Computed values

SnPS3 (R-3) was studied in PET-OMAD-S (machine-learned potential) (remark: doubtful: it includes the strain energy of another functional's geometry), where its formation energy per atom equals -0.34 eV per atom.